Computed values

Crystal, Symmetry, Case, expt., Theory, Remark, Result
tetragonal Mg6HgMnO8, "P4/mmm, #123", -, -, r2SCAN+U, -, K0 158 GPa
tetragonal Ba2HfTiO6, "P4mm, #99", -, -, "r2SCAN with the gap of HSE06, with independent particles", -, extinction coefficient κ of the film at a wavelength of 633 nm 0.00; refractive index n of the film at 633 nm 2.14
CuTh4Se3, I4/mmm, -, -, r2SCAN+rVV10, -, ρ 9.82 g/cc; signed distance to the hull of all other phases (positive above) -19 meV per atom; cohesive energy of the solid 6.07 eV per atom; N(EF) 0.50 per eV per atom
rhombohedral CaNi3(CO3)4(31-42) slab, "R32, #155", -, -, r2SCAN+U, -, surface energy σ 0.85 J/m^2
orthorhombic RbCu2TaTe4, "Ama2, #40", -, -, "AMSET without the carriers' screening of phonons (r2SCAN's bands fitted to HSE06's, with spin-orbit coupling)", -, "POP share of the total hole scattering rate at 600 K (pure crystal) 98 %; ratio of the maximum p-type power factor along the best axis to the worst-axis power factor at the same carrier concentration (AMSET, 600 K) 4.2; p-type PF_max (AMSET, best axis, 600 K) 10.1 μW/(cm K²); hole conductivity σp from AMSET (10¹⁹ holes/cm³, 600 K) 11 S/cm; hole mobility at p = 10¹⁹ cm⁻³ and 600 K (AMSET) 7 cm²/Vs"
hexagonal Zr3GaC2(10-11) slab, "P63/mmc, #194", -, -, DFT (r2SCAN), -, surface energy σ 2.09 J/m^2
triclinic Bi2Sc4O9, "P1, #1", -, -, r2SCANh, -, calculated direct gap Eg^dir 3.76 eV; calculated band gap with SOC 3.40 eV; ρ 5.70 g/cc; signed distance to the hull of all other phases (positive above) 126 meV per atom
tetragonal La10Sn4O3, "I4/mmm, #139", -, -, "Meep, on r2SCAN+rVV10", -, wire-grid extinction ratio (ER) at λ = 193 nm 10.8 dB; transmission of the wire grid at 193 nm 25 %
Ca3ZnO, Pm-3m, -, -, DFT (r2SCAN), -, ρ 3.02 g/cc; signed distance to the hull of all other phases (positive above) 55 meV per atom; cohesive energy of the solid 3.45 eV per atom; N(EF) 0.52 per eV per atom
CuCd2InS4, I-42m, -, -, r2SCAN+rVV10, -, magnetic moment per atom 0.00 μ_B/atom
orthorhombic DyGa, "Cmcm, #63", -, -, DFT (r2SCAN), -, formation enthalpy -0.75 eV per atom
rhombohedral Mn4Co3, "R-3, #148", -, -, DFT (r2SCAN), -, magnetic moment per atom 1.87 μ_B/atom
Cu2MgSiTe4, I-42m, -, -, ensemble Monte Carlo (on r2SCAN's valleys corrected by HSE06), -, electron drift velocity vd at E = 20 kV/cm 0.539 10⁷ cm/s
rock-salt LiH, -, -, "thermal conductivity 0.15 W/(cm K) (rocksalt, 298 K)", Boltzmann equation in r2SCAN, -, "fraction of the phonon thermal conductivity carried by interband tunneling at 300 K (r2SCAN BTE) 1.03 %; ratio of largest to smallest principal lattice thermal conductivity at 300 K from the phonon Boltzmann equation at the r²SCAN level 1.00; lattice thermal conductivity along the least conductive direction at 300 K (BTE, r2SCAN) 22.56 W/m·K; mean relative phonon linewidth at 300 K (BTE, r2SCAN) 2.65 %; directionally averaged lattice contribution to the thermal conductivity at 300 K (DFT, r2SCAN) 22.6 W/m·K"
ilmenite MgTiO3, -, -, thermal conductivity 7.53 W/(m K) (commercial dielectric ceramic grade), Boltzmann equation in the hybrid HSE06, -, "relative coherence contribution to the lattice thermal conductivity at 300 K (BTE, HSE06) 5.21 %; ratio of maximum to minimum directional lattice thermal conductivity at 300 K from the Boltzmann transport equation with HSE06 1.10; lowest principal lattice thermal conductivity (LTC) at 300 K from an HSE06 phonon BTE calculation 10.48 W/m·K; average phonon linewidth as a percentage of frequency at 300 K from a BTE calculation at the HSE06 level 1.92 %; directionally averaged HSE06 κL at 300 K 11.14 W/m·K"
β-NaFeO2-type LiGaS2, -, -, -, G0W0 from r2SCAN, -, calculated difference between the direct and fundamental G0W0 band gaps without excitonic effects 0.00 eV
orthorhombic CuRuO4, "Pnc2, #30", no spin, -, DFT (r2SCAN), -, volume 10.1 Å3/atom
trigonal RhPd2Be3(10-12) slab, "P-3m1, #164", -, -, DFT (r2SCAN), -, work function φ 4.78 eV
2H-MoS2, P63/mmc, -, -, "PBEsol, with HSE06's band energies", -, "percentage of hole resistivity due to acoustic phonon scattering (rounded to the nearest 5%) 60 %; hole momentum relaxation time 170 fs; hole mobility μh along the tetragonal, trigonal or hexagonal c axis 240 cm²/Vs; full-matrix-element hole mobility along the axis where it is largest 500 cm²/Vs; magnitude of the Seebeck coefficient at a hole concentration of 10¹⁸ cm⁻³ in that model 400 μV/K; valence-band DOS mass m*_DOS based on HSE06 band energies 0.71 mₑ"
orthorhombic Ba5In4Te4S7, "Imm2, #44", -, -, DFT (r2SCAN), -, electronic dielectric permittivity εel (r2SCAN meta-GGA) 5.89
FeSb2O6, P42/mnm, -, -, hybrid DFT (HSE06), -, site magnetic moment (max.) 3.48 Bohr magnetons; saturation magnetization 0.00 T; FM stabilisation energy against the most favourable competing order -3 meV per magnetic atom
orthorhombic Cu2InS3, "Fdd2, #43", -, -, Boltzmann equation in r2SCAN, -, "fraction of the phonon thermal conductivity carried by interband tunneling at 300 K (r2SCAN BTE) 2.50 %; mean relative phonon linewidth at 300 K (BTE, r2SCAN) 1.45 %"
anosovite-type Ta3N5, -, -, -, DFT (r2SCAN), -, calculated VBM–CBM gap 1.60 eV
tetragonal Ni5SiB, "P4/mmm, #123", -, -, DFT (r2SCAN), the magnetic order is undecided, magnetic moment per atom 0.06 μ_B/atom